Computed values

formula; space group; theory; calculated G0W0+BSE optical gap [eV]; lowest zero-momentum exciton energy E_X (G0W0/BSE) [eV]; calculated binding energy of the exciton associated with the optical gap [eV]
(NH4)2(Br3)Br; P2221; G0W0 with the Bethe-Salpeter equation (from r2SCAN); 2.61; 2.61; 1.80